DFT results

HfRuBr6 (space group No. 162) by r2SCAN+rVV10 → C33 68.63 GPa, C44 6.63 GPa, Hill-averaged Poisson ratio 0.248
NaICl2 (space group No. 194) by MACE-MPA-0 (machine-learned potential) → bulk modulus 12 GPa